| compound | space group | system | method | remark | result |
|---|---|---|---|---|---|
| PtAg5 | P-6m2 | - | LDA+SOC | doubtful: it includes the strain energy of another functional's geometry | formation energy per atom 0.0 eV/atom |
| SnGe5N8 | F-43m | - | PET-MAD-S 1.6 (machine-learned potential) | - | bulk modulus B0 222 GPa |
| Ga2Al2N3P | Pmm2 | - | r2SCAN+rVV10 | doubtful: the gap is so narrow that the bands may be crossed or inverted | calculated Eg (direct) 0.126 eV |
| InAl3N2As2 | P3m1 | -0.5% biaxial strain in the (11-20) plane | PET-OMAD-S (machine-learned potential) | - | volume 17 Å³ per atom |
| SrCaCo4Ge4 | Cmmm | - | DFT-PBEsol | - | D(E) averaged from about 0.2 eV below to about 0.2 eV above EF 0.451 states/eV per atom; arithmetic mean of the Voigt and Reuss shear moduli 64.88 GPa; polycrystalline Young's modulus (Hill) 159.7 GPa; Poisson's ratio (Hill) 0.231; speed of sound (longitudinal, polycrystalline) 5.264 km/s; polycrystalline transverse sound velocity 3.114 km/s |
| Ta4NiIr7 | C2/m | (001) plane strained biaxially by +2%, remaining dimensions unchanged | PET-OMat-S (machine-learned potential) | without LO-TO splitting | highest optical phonon frequency at Γ 179 cm⁻¹ |
| Ca2ZnO3 | C2/m | - | DFT-HSE06 | - | calculated Eg 4.7 eV |
| CuScSe2 | I-42d | - | DFT-PBEsol | - | lowest ω_opt(Γ) (< 0 if imaginary) 41.25 cm⁻¹ |
| Ga5AlP2As4 | R3 | +3.6% uniaxial strain along [1-100] | DFT-HSE06 | - | calculated Eg (direct) 1.290 eV; strain energy 10.79 meV atom⁻¹; σ_uniaxial (tensile > 0) 4.269 GPa |
| Nb4Rh4Sn3Sb | P-43m | +1% biaxial strain in the (111) plane | DFT-r2SCAN | - | cell length a 6.190 angstrom; theoretical density 8.831 g/cm^3; average distance from each atom to its closest neighbor 2.651 angstrom; minimum distance from Sn to its nearest neighbors 2.679 angstrom; longest Sn–neighbour distance in the first coordination sphere 2.693 angstrom; strain component in the direction normal to (111) -0.956 % |
| MnCuZn6 | P4/mmm | ε_biax = +2% in the (001) plane | optB88-vdW | doubtful | spin polarisation of the electronic states near the Fermi level -22.79 % |
| zircon (ZrSiO4) | - | ε_biax = +4.5% in the (110) plane | LC-ωPBE | - | calculated Eg (direct) 12.21 eV |
| TiCu3 | Pmmn | -1% uniaxial strain along [010] | DFT-PBEsol | - | D(E) averaged from about 0.2 eV below to about 0.2 eV above EF 0.655 states/eV per atom; strain energy 0.536 meV atom⁻¹; σ_uniaxial (tensile > 0) -1.446 GPa |
| Ga4AsPSb2 | I-4 | +1% [100] uniaxial strain | B3LYP | - | volume 26 Å³ per atom |
| FeIr3 | P2/m | - | DFT (LDA) | - | net magnetic moment μ 0.0 μB per atom |
| Pt3Ni2Au | P4/mmm | pressurized to 7.5 GPa | DFT-HSE06 | - | D(E) averaged from about 0.2 eV below to about 0.2 eV above EF 0.357 states/eV per atom; spin polarisation of the electronic states near the Fermi level -27.88 %; largest local magnetic moment (spin contribution) 1.291 μ_B |
| LaPd2PtAuAg | Cm | - | BEEF-vdW | - | calculated Eg 0.0 eV |
| Ca3Al2O6 | I4/mmm | - | DFT-r2SCAN | - | harmonic average of the effective mass of holes over crystal directions 1.038 m0 |
| CuAl | Pmmn | - | DFT-PBEsol | - | bulk modulus B0 121 GPa |
| V2W3C2N3 | P-6m2 | - | SCAN | - | D(E) averaged from about 0.2 eV below to about 0.2 eV above EF 0.233 states/eV per atom |
| Li7TaO6 | R3 | +2.4% [0001] uniaxial strain | QSGW | - | calculated Eg 8.2 eV |
| Sc2Mn3RuSi4 | C222 | - | DFT-r2SCAN | - | mean Ru–neighbor distance (4 nearest neighbors) 2.390 angstrom |
| LaAlF6 | Fm-3m | - | PET-MAD-S 1.6 (machine-learned potential) | - | lowest ω_opt(Γ) (< 0 if imaginary) -49.34 cm⁻¹ |
| BeZn4S4Te | R3m | - | PET-MAD-S 1.6 (machine-learned potential) | - | bulk modulus B0 71 GPa |